DFT results

* amorphous HfO2 with 6.7 OH per nm², reaction HfCl4 → HfCl3* + Cl* at a full inhibitor layer of 1,2,4-triazole (bound by triazole + OH* → C2H2N3* + H2O; 4.2 per nm²), less one molecule per cell,, 1.19 nm² cell: optB88-vdW//r2SCAN+rVV10 (remark: not checked against measurements; an unconfirmed saddle; one patch of a glass that a learned potential made) apparent activation energy relative to the separated reactants -0.44 eV, activation energy E_a referenced to the adsorbed state 0.99 eV, shift of the transition-state energy by the inhibitor, inhibited less uninhibited surface, each at its best site 1.56 eV
* bare TiN(100) slab, Mo(CO)6 adsorbed on a full inhibitor layer of hexafluoroacetylacetone (enol) (bound by Hhfac → C5HO2F6* + ½ H2; 2.8 per nm²), 1.78 nm² cell: optB88-vdW//r2SCAN+rVV10 (remark: not checked against measurements; its electronic state is in doubt) molecular E_ads, negative for exothermic adsorption -0.54 eV
* amorphous SiO2 with 4.1 OH per nm², reaction O-[C5H10F3Si]* + Ru(EtCp)2 → O-Ru(EtCp)* + [C5H10F3Si]EtCp (Ru(EtCp)2 = bis(ethylcyclopentadienyl)ruthenium) at a full inhibitor layer of (dimethylamino)dimethyl(3,3,3-trifluoropropyl)silane (bound by SiMe2(C2H4CF3)(NMe2) + H* → SiC5H10F3* + C2H7N; 2.1 per nm²), 1.45 nm² cell: optB88-vdW//r2SCAN+rVV10 (remark: not checked against measurements; one patch of a glass that a learned potential made; the slab has a lower form) ΔE_r for forming the adsorbed products from the non-interacting reactants 2.02 eV, ΔE, separated reactants → separated products 3.67 eV